First-principles data

At the r²SCAN+rVV10, without spin-orbit coupling, over all directions level, InZnCdOF₅ (space group Pna2₁, orthorhombic) shows a conduction-band effective mass of 0.39 mₑ.
At the the Bethe-Salpeter equation for an X-ray absorption spectrum (on r²SCAN's bands) level, CuCOPF₆ (space group P2₁3, cubic) (element: O) shows a BSE-calculated cross-section σ at the first peak of the oxygen K-edge NEXAFS spectrum of 7.50 Mb.
At the r²SCAN level, a (10$\bar{1}$1)-oriented surface of ordered Ge$_{0.125}$Si$_{0.875}$O$_2$ (space group P3$_1$21) (remark: may be polar) shows a γ$_{surf}$ of 2.15 J/m^2.
According to HSE06, CdAl$_2$GeN$_4$ (space group Pmn2$_1$) has a calculated smallest valence-to-conduction band separation at the same k-point of 3.53 eV and a calculated electronic band gap E$_g$ with SOC included of 3.41 eV.
According to HSE06, Y3Zr9Pt9Au3Sb16 (space group R3m) has a calculated smallest valence-to-conduction band separation at the same k-point of 0.57 eV.
According to r²SCAN+rVV10, Mg2InB2 (space group R-3m) has a magnetic moment per atom of 0.00 μB per atom.
At the DD-r²SCANH with spin-orbit coupling level, sodium iodide (NaI) (space group P6$_3$/mmc) shows a calculated E$_{gap}$ of 5.97 eV. As measured, NaI (Fm-3m) has a band gap of 5.8 eV.
At the revTPSS level, YInRh$_2$O$_6$ (space group Pmc2$_1$) shows an average volume per atom of 11.2 A^3/atom.
At the derived from displacements and Berry phases for the dielectric response (r²SCAN+U) level, MnTiO$_4$ (space group Cmmm) shows a frequency of the softest polar mode of 158 1/cm.
According to r²SCAN, DyGaAl (space group P6$_3$/mmc) has a formation enthalpy of -0.66 eV atom⁻¹.
According to PBEsol, Hf$_3$Ti$_2$GeB$_8$ (space group P$\bar{6}$m2) has a mass density of 9.05 g/cm^3, a decomposition energy ΔE$_d$ (compound minus competing phases) of 35 meV atom⁻¹ and a DOS at E$_F$ of 0.16 per eV per atom.
According to r²SCAN, Zr$_3$N$_{12}$Te$_4$ (space group P4/nbm) (without spin polarization) has a mass density of 5.98 g/cm^3 and a cohesive energy E$_c$ of 4.26 eV atom⁻¹.
According to r²SCAN+rVV10, Ni$_5$SbTe$_2$ (space group I4/mmm) has a magnetic moment per atom of 0.00 μB per atom.
According to r²SCAN, Ta$_3$Os (space group P4/mmm) has an average volume per atom of 16.9 A^3/atom.
According to r²SCAN, Sc$_3$Ru$_3$GeSi$_2$ (space group P$\bar{6}$2m) has a mass density of 6.65 g/cm^3, a decomposition energy ΔE$_d$ (compound minus competing phases) of 97 meV atom⁻¹, a cohesive energy E$_c$ of 5.77 eV atom⁻¹ and a DOS at E$_F$ of 0.30 per eV per atom.
According to HSE06, MgGaAlO4 (space group P4122) has a calculated E$_{gap}$ of 5.87 eV.
At the r²SCAN level, FePdAs (space group P21/m) shows a shear modulus of elasticity of 32 GPa and a Young modulus of 89 GPa.
According to PBEsol, the (110) surface of DyScRhAg (space group F-43m) has a workfunction of 3.42 eV.
According to r²SCAN, MgTaVCoIr$_2$Sb$_3$ (space group Cm) has a formation enthalpy of -0.48 eV atom⁻¹.
At the r²SCAN+D4 level, Bi$_2$HgTe$_4$ (space group R$\bar{3}$m) shows a calculated smallest valence-to-conduction band separation at the same k-point of 0.56 eV and a calculated electronic band gap E$_g$ with SOC included of 0.10 eV.
At the r²SCAN level, Ba2BiIrO6 (space group C2/m) (remark: the magnetic order is undecided) shows a magnetic moment per atom of 0.00 μB per atom.
According to r²SCAN, La4Si3 (space group I-43d) has a magnetic moment per atom of 0.00 μB per atom.
At the r²SCAN level, Ti$_3$Co$_2$Cu$_2$Sb$_4$ (space group R3m) shows a calculated E$_{gap}$ of 0.00 eV.
At the HSE06 level, Cs$_4$AgPO$_4$ (space group P2$_1$/c) (carriers: holes) shows a hole mass m$_h$ along the lowest-mass direction with the HSE06 hybrid functional of 1.46 mₑ, an assured hole density-of-states effective mass (HSE06) of 3.92 mₑ, a N$_v$*K* for holes (HSE06) of 1.3, an assured p-type complexity factor at the HSE06 level of 1.3 and a min[E$_{VB1}$(k) − E$_{VB2}$(k)] for the top two valence bands near the VBM (HSE06) of 0.16 eV.